Crystal	Case	Functional	Remark	Interfacial O–Ti contact density (O in the film, Ti in the electrode) [per nm²]	min. contact length (film O to electrode Ti) [angstrom]	Average O(film)–Ti(electrode) contact distance [angstrom]	Interfacial Zr–Ti contact density (Zr in the film, Ti in the electrode) [per nm²]	min. contact length (film Zr to electrode Ti) [angstrom]	Average Zr(film)–Ti(electrode) contact distance [angstrom]
orthorhombic (Pca2_1) ZrO2(001) ferroelectric capacitor with Ti-terminated TiC(111) electrodes at zero bias	8 cation planes thick, rock-salt TiC strained to fit the film, abrupt single-domain model, polarization counted from cubic fluorite, at the interface that the polarization points away from	r²SCAN+rVV10	not checked against measurements; the film became distorted at an interface	22.5	2.09	2.13	22.5	3.24	3.47